Computed values

Calculations on KTa2O4Cl2F [I4/mmm] with r²SCAN+rVV10 yield a density of 5.38 g/cm³ and a cohesive energy of 6.04 eV/atom.

Calculations on CaCu2Si2 [I4/mmm] (no spin) with r2SCAN meta-GGA yield a density of 4.62 g/cm³, a cohesive energy of 4.27 eV/atom and a states at Fermi level of 0.288 per eV per atom.

With r²SCAN+rVV10, we obtain for UO₂Cl [Cmmm, #65] a density of 5.47 g/cm³, an energy above competing phases of 78 meV/atom and a cohesive energy of 6.27 eV/atom.

With r²SCAN+rVV10, we obtain for CsSr2Br5 [I4/mcm] a density of 4.35 g/cm³ and a cohesive energy of 3.85 eV/atom.

Calculations on CrVO₅ [Pmn2₁, #31] with r²SCAN+rVV10 yield a density of 3.48 g/cm³ and a cohesive energy of 5.47 eV/atom.

With r2SCAN meta-GGA, we obtain for Cs₂PbMnCl₆ [Fm-3m, #225] a density of 3.97 g/cm³, an energy above competing phases of 5 meV/atom and a cohesive energy of 3.39 eV/atom.

With r2SCAN meta-GGA, we obtain for MnAlO₃ [Pna2₁, #33] a density of 4.36 g/cm³, an energy above competing phases of 52 meV/atom and a cohesive energy of 5.71 eV/atom.

With r²SCAN+rVV10, we obtain for RbTl₂NbO₄ [Imm2, #44] a density of 6.19 g/cm³, an energy above competing phases of 54 meV/atom and a cohesive energy of 4.89 eV/atom.

With r2SCAN meta-GGA, we obtain for Li2Sr4Mg6N7 [P3m1] a density of 3.49 g/cm³, an energy above competing phases of 48 meV/atom, a cohesive energy of 3.61 eV/atom and a states at Fermi level of 0.07 per eV per atom.

Calculations on RbGeF₃ [R3c, #161] with DFT (PBEsol) yield a density of 3.61 g/cm³.

Calculations on TlAuI₃ [C2/m, #12] with r²SCAN+rVV10 yield a density of 6.90 g/cm³ and a cohesive energy of 2.43 eV/atom.

With DFT (PBE), we obtain for CsNbBr₃ [P6₃/mmc, #194] a density of 4.59 g/cm³, an energy above competing phases of 151 meV/atom and a cohesive energy of 3.49 eV/atom.

Calculations on YFeGa₄ [Pmma, #51] (no spin) with r2SCAN meta-GGA yield a density of 7.02 g/cm³, a cohesive energy of 3.72 eV/atom and a states at Fermi level of 0.42 per eV per atom.

Calculations on YPdPb [P-62m, #189] with DFT (PBE) yield a density of 9.64 g/cm³, a cohesive energy of 4.34 eV/atom and a states at Fermi level of 0.34 per eV per atom.

Calculations on YCuO₃ [Pnma, #62] with r2SCAN meta-GGA yield a density of 5.92 g/cm³ and a cohesive energy of 5.58 eV/atom.

Calculations on ScBeGa [P6₃/mmc, #194] with r2SCAN meta-GGA yield a density of 4.43 g/cm³, an energy above competing phases of 13 meV/atom, a cohesive energy of 4.04 eV/atom and a states at Fermi level of 0.43 per eV per atom.